According to RPBE ΔSCF on r2SCAN+rVV10 geometries, a surface Al atom (bonded to 6 Al, and to C of the adsorbate; 0.6 Å above the adsorbate-free surface's top heavy atom) beside the adsorbed product of the step GaMe3 → GaMe2* + Me* on bare Al(111) (coverage 0.91 per nm²) (remark: its lab check passed, but had no case like this; the product may have lower forms) has an Al 2p3/2 core-level binding energy relative to E$_F$ (calibrated against one experimental peak) of 72.61 eV and an Al 2p3/2 chemical shift referenced to the substrate's own Al 2p3/2 line of -0.04 eV.